Computed values

Zr$_{2}$Si$_{3}$ [Fdd2] by PBEsol -> Debye temperature from elastic constants 448.4 K
LuScHfC2 [Imm2] by GAM -> near-Fermi-level density of states (DOS, window half-width ≈ 0.4 eV) 0.449 states/eV per atom, Sc$_{2}$HfC$_{2}$–Lu$_{2}$HfC$_{2}$ mixing energy (Immm endmembers as reference) 17.04 meV atom⁻¹
Zn$_{3}$Ge$_{5}$ [R-3m] by MACE-MPA-0 (machine-learned potential) (remark: doubtful: it relaxed to a cell whose proportions differ from the given one's by over 8%; without LO-TO splitting) -> highest optical phonon frequency at Γ 159 cm-1
YScNb2O8 [I-4] by PBEsol -> low-frequency dielectric constant 31
Pt$_{2}$CdSi$_{2}$ [C2/m] by PBEsol -> ΔE$_{f}$ -0.5 eV/atom
AlTl$_{2}$AgF$_{6}$ [Fm-3m] by DD-RSH-CAM+SOC -> computed bandgap 6.8 eV
MoIr3 [P63/mmc] by r2SCAN -> ΔE$_{f}$ -0.4 eV/atom
BaSb$_{2}$O$_{6}$ [Pbam] by HISS (remark: without LO-TO splitting) -> highest optical phonon frequency at Γ 833 cm-1
Al$_{2}$Ru [I4/mmm], -0.75% uniaxial strain along [110] by r2SCAN -> strain energy per atom 0.727 meV atom⁻¹, uniaxial tensile stress (negative in compression) -2.308 GPa
AlScN$_{2}$ [P-4m2] by HSE06+BSE -> E$_{b}$ (lowest direct exciton) 0.421 eV, BSE refractive index at 589 nm 2.441
GaAlO$_{2}$ [Cc] by B3LYP -> computed bandgap 4.1 eV
AlZnAsS [R3m] by r2SCAN -> ΔE$_{f}$ -0.8 eV/atom
Na$_{2}$Ge$_{2}$O$_{5}$ [C2/m] by BEEF-vdW -> directionally averaged hole effective mass (harmonic mean) 2.857 m_0
CaMg2Ag4 [I4/mmm] by PET-OMAD-S (machine-learned potential) -> wavenumber of the lowest-lying optical phonon at the Brillouin zone centre (negative if imaginary) 64.10 cm-1
MoBaAsO$_{6}$ [P312] by PBEsol (remark: doubtful) -> wavenumber of the lowest-lying optical phonon at the Brillouin zone centre (negative if imaginary) 85.68 cm-1
VCsOBrCl$_{3}$ [P1] by OFR2 -> computed minimum direct band gap 1.037 eV
ZnPbO$_{2}$ [Pnma], at 8 GPa by r2SCAN -> average volume per atom 14 Å3/atom
PdCo$_{2}$Pt [P4mm], on the lattice of FeCo2Pd by PBEsol -> near-Fermi-level density of states (DOS, window half-width ≈ 0.2 eV) 0.958 states/eV per atom, avg. Fermi velocity v$_{F}$ 3.810 10⁵ m/s, near-E$_{F}$ spin polarization -40.14 %, largest local spin magnetic moment μ$_{spin}$ 1.791 Bohr magnetons
SnMn$_{3}$As [P-4m2] by PBEsol+DMFT -> largest local d moment surviving at long times in the paramagnet 3.329 Bohr magnetons, max. d-shell μ$_{inst}$ 3.545 Bohr magnetons
double perovskite TaAlSr$_{2}$O$_{6}$, +1% biaxial strain in the (110) plane by r²SCANh -> computed minimum direct band gap 4.929 eV
Cd$_{3}$BeTeS$_{3}$ [R3m] by PET-MAD-S 1.6 (machine-learned potential) -> elastic stiffness constant C$_{44}$ 19.63 GPa, Hill-averaged Poisson ratio 0.335, aggregate compressional wave velocity V$_{P}$ 4.233 km s⁻¹, polycrystalline transverse sound velocity 2.109 km s⁻¹, Debye temperature from elastic constants 243.5 K
TiTaSi [I4/mmm] by PBEsol -> elastic stiffness constant C$_{33}$ 364.4 GPa, elastic stiffness constant C$_{44}$ 100.9 GPa, Hill-averaged Poisson ratio 0.292, aggregate compressional wave velocity V$_{P}$ 5.745 km s⁻¹, polycrystalline transverse sound velocity 3.114 km s⁻¹, Debye temperature from elastic constants 416.8 K
ZnNaRbS$_{2}$ [C2/c] by BEEF-vdW -> ΔE$_{f}$ -1.1 eV/atom
AlGa$_{2}$B$_{2}$Sb$_{5}$ [Cm] by r2SCAN (remark: without LO-TO splitting) -> highest optical phonon frequency at Γ 532 cm-1